| compound | symmetry | system | functional | remark | result |
|---|---|---|---|---|---|
| (11-20) Ta4SnC2As surface | P-6m2 | 8.1 Å film | HSE06 | - | work function 4.22 eV |
| ErAgW2O8 | C2/m | neutral V_O (site 1 of 5), 24-atom cell | r2SCAN0 | doubtful | calculated maximum gap around the Fermi energy 2.982 eV |
| Zr3S2Se3Te | - | neutral Se-on-Zr antisite (next to 1 S, 4 Se and 1 Te) in a sheet, 27-atom cell, from the pure elements | vdW-DF-C09 | doubtful: it includes the strain energy of another functional's geometry | ΔE_f 5.07 eV |
| Mg2Zn6S2Te5I | Cm | middle pair | PBEsol | doubtful: the reference from which the result counts may be unsound | pair binding energy (negative = bound) -0.322 eV |
| Sr2CoCuP2 | P-6m2 | - | MS1 | - | calculated E_gap 0.00 eV |
| Y4AlS3 | Cmmm | Cd_Al, 1 in 4 | HSE03 | - | mean density of states in a window of roughly ±0.4 eV centred on E_F 0.330 states/eV per atom |
| Rh3Sn4 | R-3m | Co_Rh (next to 2 Rh and 6 Sn), 1 in 12 | PBEsol | - | energy of substitution 0.95 eV |
| CsMgInAs2 | C2/m | - | vdW-DF-cx | - | harmonic mean of the directional hole effective masses 0.889 m_e |